{"formula": "Li2SiSe3", "sg": "Cc", "case": "on the lattice of Li2SiS3", "xc": "PBEsol", "low-frequency dielectric constant": 7.9}
{"formula": "SSc4Se5", "sg": "Fdd2, no. 43", "xc": "r2SCAN", "remark": "doubtful", "low-frequency dielectric constant": 21.2}
{"formula": "potassium tetrabromopalladate(II)", "sg": "I4/mmm, no. 139", "xc": "PBEsol", "low-frequency dielectric constant": 5.7}
{"formula": "GaLaOSe2", "sg": "Pbcm, no. 57", "xc": "r2SCAN", "low-frequency dielectric constant": 20.9}